Simulation summary

amorphous InGaZnO₄ (a-InGaZnO₄), O atom (neighbours Zn at 1.91 Å (which has 4 O), Zn at 1.96 Å (5 O), Zn at 1.99 Å (5 O), Zn at 2.07 Å (4 O)), defect-free, quenched sample 6, 1 eV broadening, energy scale calibrated to ZnO's measured peak / LAK with a full core hole on r²SCAN geometries (remark: not checked against measurements; a learned potential made the glass) / maximum cross-section σ_max of the 1st of 3 O K-edge absorption peaks 1.12 Mb / σ_abs at O K-edge peak 2 of 3 0.57 Mb / oxygen K-edge X-ray absorption cross section at peak 3 of 3 0.57 Mb
amorphous In-Ga-Zn-O (In:Ga:Zn = 4:1:1), O atom (neighbours Ga at 1.86 Å (which has 4 O), Zn at 2.12 Å (4 O), In at 2.16 Å (5 O), Zn at 2.18 Å (4 O); 2.54 Å from the defect) at an O vacancy (charge +2; the missing O was bonded to 1 In, 1 Ga and 2 Zn; nearest metals In at 2.3 Å, Zn at 2.4 Å, Zn at 2.5 Å, Ga at 3.1 Å and Zn at 3.2 Å), 1 eV broadening, energy scale calibrated to ZnO's measured peak / LAK with a full core hole on r²SCAN geometries (remark: not checked against measurements; a learned potential made the glass; includes a lasting rearrangement of the glass) / peak photoabsorption cross section in the single-peaked O K-edge spectrum 1.09 Mb
amorphous In-Ga-Zn oxide (In:Ga:Zn = 3:1:1), O atom (neighbours In at 2.09 Å (which has 5 O), In at 2.11 Å (6 O), In at 2.14 Å (6 O)), defect-free, quenched sample 4, 1 eV broadening, energy scale calibrated to ZnO's measured peak / r²SCAN with a full core hole (remark: not checked against measurements; a learned potential made the glass) / maximum cross-section σ_max of the 1st of 2 O K-edge absorption peaks 0.96 Mb / σ_abs at O K-edge peak 2 of 2 0.96 Mb
amorphous In-Ga-Zn-O (In:Ga:Zn = 1:3:2), O atom (neighbours Ga at 1.83 Å (which has 4 O), Zn at 1.94 Å (4 O), Ga at 2.07 Å (5 O), In at 2.43 Å (6 O)), defect-free, quenched sample 4, 1 eV broadening, energy scale calibrated to ZnO's measured peak / r²SCAN with half a core hole (remark: not checked against measurements; a learned potential made the glass) / maximum cross-section σ_max of the 1st of 3 O K-edge absorption peaks 1.28 Mb / σ_abs at O K-edge peak 2 of 3 0.47 Mb / oxygen K-edge X-ray absorption cross section at peak 3 of 3 0.45 Mb
amorphous In-Ga-Zn-O (In:Ga:Zn = 1:3:6), O atom (neighbours Zn at 1.93 Å (which has 4 O), Zn at 2.02 Å (5 O), Zn at 2.05 Å (4 O), In at 2.12 Å (5 O)), defect-free, quenched sample 3, 1 eV broadening, energy scale calibrated to ZnO's measured peak / r²SCAN with half a core hole (remark: not checked against measurements; a learned potential made the glass) / maximum cross-section σ_max of the 1st of 4 O K-edge absorption peaks 0.86 Mb / σ_abs at O K-edge peak 2 of 4 0.88 Mb / oxygen K-edge X-ray absorption cross section at peak 3 of 4 0.88 Mb / oxygen K-edge X-ray absorption cross section at peak 4 of 4 0.88 Mb
amorphous In-Ga-Zn-O (In:Ga:Zn = 1:1:4), O atom (neighbours Ga at 1.87 Å (which has 4 O), Zn at 2.04 Å (4 O), In at 2.18 Å (5 O), Zn at 2.23 Å (5 O)), defect-free, quenched sample 3, 1 eV broadening, energy scale calibrated to ZnO's measured peak / LAK with a full core hole on r²SCAN geometries (remark: not checked against measurements; a learned potential made the glass) / maximum cross-section σ_max of the 1st of 4 O K-edge absorption peaks 1.00 Mb / σ_abs at O K-edge peak 2 of 4 1.08 Mb / oxygen K-edge X-ray absorption cross section at peak 3 of 4 0.40 Mb / oxygen K-edge X-ray absorption cross section at peak 4 of 4 0.47 Mb
amorphous In-Ga-Zn-O (In:Ga:Zn = 2:1:2), O atom (neighbours Ga at 1.90 Å (which has 4 O), Zn at 1.99 Å (4 O), In at 2.23 Å (6 O), In at 2.27 Å (5 O)), defect-free, quenched sample 4, rearranged to a lower form, 1 eV broadening, energy scale calibrated to ZnO's measured peak / r²SCAN with a full core hole (remark: not checked against measurements; a learned potential made the glass) / maximum cross-section σ_max of the 1st of 2 O K-edge absorption peaks 1.01 Mb / σ_abs at O K-edge peak 2 of 2 1.13 Mb
amorphous In-Ga-Zn-O (In:Ga:Zn = 1:2:1), O atom (neighbours Zn at 1.89 Å (which has 4 O), Ga at 1.90 Å (5 O), In at 2.26 Å (6 O), In at 2.29 Å (6 O)), defect-free, quenched sample 2, rearranged to a lower form, 1 eV broadening, energy scale calibrated to ZnO's measured peak / r²SCAN with a full core hole (remark: not checked against measurements; a learned potential made the glass) / maximum cross-section σ_max of the 1st of 4 O K-edge absorption peaks 1.00 Mb / σ_abs at O K-edge peak 2 of 4 0.70 Mb / oxygen K-edge X-ray absorption cross section at peak 3 of 4 0.64 Mb / oxygen K-edge X-ray absorption cross section at peak 4 of 4 0.48 Mb
amorphous In-Ga-Zn-O (In:Ga:Zn = 5:1:6), O atom (neighbours Zn at 1.97 Å (which has 4 O), Zn at 1.97 Å (4 O), In at 2.09 Å (5 O), In at 2.15 Å (5 O)), defect-free, quenched sample 2, 1 eV broadening, energy scale calibrated to ZnO's measured peak / r²SCAN with a full core hole (remark: not checked against measurements; a learned potential made the glass) / maximum cross-section σ_max of the 1st of 4 O K-edge absorption peaks 0.82 Mb / σ_abs at O K-edge peak 2 of 4 1.05 Mb / oxygen K-edge X-ray absorption cross section at peak 3 of 4 0.98 Mb / oxygen K-edge X-ray absorption cross section at peak 4 of 4 0.43 Mb
amorphous In-Ga-Zn oxide (In:Ga:Zn = 5:1:3), O atom (neighbours Ga at 1.85 Å (which has 4 O), Ga at 1.86 Å (4 O), In at 2.20 Å (6 O)), defect-free, quenched sample 2, 1 eV broadening, energy scale calibrated to ZnO's measured peak / r²SCAN with a full core hole (remark: not checked against measurements; a learned potential made the glass) / maximum cross-section σ_max of the 1st of 2 O K-edge absorption peaks 1.06 Mb / σ_abs at O K-edge peak 2 of 2 0.35 Mb
amorphous In-Ga-Zn-O (In:Ga:Zn = 1:1:2), O atom (neighbours Ga at 1.78 Å (which has 3 O), Zn at 1.96 Å (4 O), Zn at 2.02 Å (4 O); 3.41 Å from the defect) at an O vacancy (charge +2; the missing O was bonded to 1 In, 1 Ga and 2 Zn; nearest metals Zn at 2.4 Å, In at 2.5 Å, Zn at 2.7 Å, Zn at 2.9 Å and Ga at 3.0 Å), 1 eV broadening, energy scale calibrated to ZnO's measured peak / r²SCAN with half a core hole (remark: not checked against measurements; a learned potential made the glass; includes a lasting rearrangement of the glass) / maximum cross-section σ_max of the 1st of 3 O K-edge absorption peaks 0.83 Mb / σ_abs at O K-edge peak 2 of 3 0.89 Mb / oxygen K-edge X-ray absorption cross section at peak 3 of 3 0.96 Mb
amorphous In-Ga-Zn oxide (In:Ga:Zn = 3:1:2), O atom (neighbours Ga at 1.95 Å (which has 5 O), In at 2.06 Å (5 O), In at 2.10 Å (6 O)), defect-free, quenched sample 1, 1 eV broadening, energy scale calibrated to ZnO's measured peak / r²SCAN with half a core hole (remark: not checked against measurements; a learned potential made the glass) / maximum cross-section σ_max of the 1st of 3 O K-edge absorption peaks 1.07 Mb / σ_abs at O K-edge peak 2 of 3 0.87 Mb / oxygen K-edge X-ray absorption cross section at peak 3 of 3 0.42 Mb
amorphous In-Ga-Zn-O (In:Ga:Zn = 2:1:1), O atom (of a hydroxyl; neighbours Zn at 1.98 Å (which has 5 O), In at 2.06 Å (5 O); H at 0.985 Å; 0.98 Å from the defect) at interstitial H (charge +1; as a hydroxyl; nearest metals Zn at 2.5 Å, In at 2.5 Å, In at 2.6 Å, Ga at 2.7 Å and In at 3.1 Å), 1 eV broadening, energy scale calibrated to ZnO's measured peak / LAK with a full core hole on r²SCAN geometries (remark: not checked against measurements; a learned potential made the glass) / peak photoabsorption cross section in the single-peaked O K-edge spectrum 1.23 Mb
amorphous Ga₂O₃ (a-Ga₂O₃), O atom (neighbours Ga at 1.84 Å (which has 4 O), Ga at 1.87 Å (4 O), Ga at 2.08 Å (5 O); 3.33 Å from the defect) at an O vacancy (charge +2; the missing O was bonded to 3 Ga; nearest metals Ga at 2.2 Å, Ga at 2.3 Å, Ga at 2.7 Å, Ga at 3.3 Å and Ga at 3.8 Å), 1 eV broadening, energy scale calibrated to ZnO's measured peak / r²SCAN with a full core hole (remark: not checked against measurements; a learned potential made the glass) / maximum cross-section σ_max of the 1st of 2 O K-edge absorption peaks 1.31 Mb / σ_abs at O K-edge peak 2 of 2 0.73 Mb
amorphous In₂O₃ (a-In₂O₃), O atom (neighbours In at 2.11 Å (which has 5 O), In at 2.26 Å (5 O), In at 2.26 Å (5 O), In at 2.62 Å (6 O); 2.75 Å from the defect) at an O vacancy (charge 0; the missing O was bonded to 3 In; nearest metals In at 1.5 Å, In at 2.0 Å, In at 2.3 Å, In at 3.4 Å and In at 3.6 Å), 1 eV broadening, energy scale calibrated to ZnO's measured peak / r²SCAN with half a core hole (remark: not checked against measurements; a learned potential made the glass; it may ionize in a larger cell) / maximum cross-section σ_max of the 1st of 4 O K-edge absorption peaks 1.01 Mb / σ_abs at O K-edge peak 2 of 4 1.07 Mb / oxygen K-edge X-ray absorption cross section at peak 3 of 4 0.97 Mb / oxygen K-edge X-ray absorption cross section at peak 4 of 4 0.37 Mb
amorphous In-Zn mixed oxide with a molar In-to-Zn ratio of 1:1, O atom (neighbours Zn at 1.96 Å (which has 4 O), In at 2.02 Å (5 O), In at 2.14 Å (6 O)), defect-free, quenched sample 1, 1 eV broadening, energy scale calibrated to ZnO's measured peak / r²SCAN with a full core hole (remark: not checked against measurements; a learned potential made the glass) / maximum cross-section σ_max of the 1st of 2 O K-edge absorption peaks 1.00 Mb / σ_abs at O K-edge peak 2 of 2 0.82 Mb